First-principles data

Formula, Symmetry, Theory, Excess enthalpy over a mechanical mixture of Cmc21 Ba2MgP2 and Cmc21 Sr2MgP2 [meV per atom]
Ba3Mg2P4Sr, "Cm, #8", vdW-DF3-opt2, -6.868